[rev-vdW-DF2] bare (100)-oriented copper surface, ordered monolayer of the phosphonic acid C10H6F17O3P (R-PO(OH)2 → RPO3H* + ½ H2, R = 1H,1H,2H,2H-perfluorodecyl), 3.16 molecules per square nanometre, with 1 in the computational cell (remark: this kind of calculation missed its lab check; such changes were mostly too negative): work function change upon coating = 0.26 eV
[r2SCAN+rVV10 on rev-vdW-DF2 geometries] bare (110)-oriented molybdenum surface, ordered monolayer of the phosphonic acid C10H6F17O3P (R-PO(OH)2 → RPO3* + H2, R = 1H,1H,2H,2H-perfluorodecyl), 2.38 molecules per square nanometre, with 1 in the computational cell (remark: this kind of calculation missed its lab check; such changes were mostly too negative): work function change upon coating = -0.55 eV
[optB88-vdW on rev-vdW-DF2 geometries] bare (0001)-oriented cobalt surface, ordered monolayer of the thiol C4H10S (R-SH → RS* + ½ H2, R = butyl), 4.76 molecules per square nanometre, with 1 in the computational cell (remark: this kind of calculation missed its lab check; such changes were mostly too negative; noisy by about 0.05 eV): work function change upon coating = -1.84 eV
[rev-vdW-DF2] bare (110)-oriented tungsten surface, ordered monolayer of the thiol C6H6S (R-SH → RS* + ½ H2, R = phenyl), 4.04 molecules per square nanometre, with 2 in the computational cell (remark: this kind of calculation missed its lab check; such changes were mostly too negative): work function change upon coating = -1.92 eV
[r2SCAN+rVV10 on rev-vdW-DF2 geometries] bare monoclinic HfO2(-111), ordered monolayer of the sulfonic acid C18H38O3S (R-SO3H → RSO3* + H*, R = octadecyl, H* on a surface anion), 4.58 molecules per nm², 2 per cell (remark: this kind of calculation missed its lab check; such changes were mostly too negative): work function change upon coating (vacuum level shift, no band bending) = -0.61 eV
[rev-vdW-DF2] clean α-Al2O3(0001) surface, ordered monolayer of the amine C4H11N (R-NH2 → RNH2*, R = butyl), 5.11 molecules per square nanometre, with 1 in the computational cell (remark: this kind of calculation missed its lab check; such changes were mostly too negative): work function change upon coating (vacuum level shift, no band bending) = -3.68 eV
[rev-vdW-DF2] bare TiN(100), ordered monolayer of the carboxylic acid C13H26O2 (R-COOH → RCOO* + ½ H2, R = dodecyl), 3.74 molecules per nm², 1 per cell (remark: this kind of calculation missed its lab check; such changes were mostly too negative): work function change upon coating = 0.16 eV
[optB88-vdW on rev-vdW-DF2 geometries] WO3(001) (monoclinic, clean surface), ordered monolayer of the sulfonic acid C10H5F17O3S (R-SO3H → RSO3* + H*, R = 1H,1H,2H,2H-perfluorodecyl, H* on a surface anion), 1.84 molecules per square nanometre, with 1 in the computational cell (remark: this kind of calculation missed its lab check; such changes were mostly too negative; protons moved, so the layer isn't quite the equation's product): work function change upon coating (vacuum level shift, no band bending) = -0.67 eV